| Formula | Symmetry | Theory | Drude plasma frequency for E ∥ a [eV] | ωp (E ∥ b) [eV] | Intraband plasma frequency for c-axis polarisation [eV] | Intraband plasma frequency maximised over crystal directions [eV] |
|---|---|---|---|---|---|---|
| Cu2Ag2Sn intermetallic | R-3m, #166 | r2SCAN+rVV10 | 8.23 | 8.23 | 6.45 | 8.23 |
| CdIn intermetallic | P4/mmm, #123 | r2SCAN+rVV10 | 10.95 | 10.95 | 9.83 | 10.95 |
| zirconium tritelluride | P21/m, #11 | r2SCAN+rVV10 | 5.23 | 2.31 | 1.03 | 5.23 |
| PdTe3 | R-3m | r2SCAN+rVV10 | 7.20 | 7.20 | 8.20 | 8.20 |
| Te3Se | C2/m, #12 | r2SCAN+rVV10 | 7.09 | 10.10 | 8.18 | 10.22 |
| Ga4Sn intermetallic | R-3m, #166 | r2SCAN+rVV10 | 11.01 | 11.01 | 8.80 | 11.01 |
| Hf4S7Cl | P3m1, #156 | r2SCAN+rVV10 | 2.65 | 2.65 | 0.59 | 2.65 |
| NaSn2As2 (sodium tin arsenide) | R-3m, #166 | r2SCAN+rVV10 | 3.06 | 3.06 | 1.97 | 3.06 |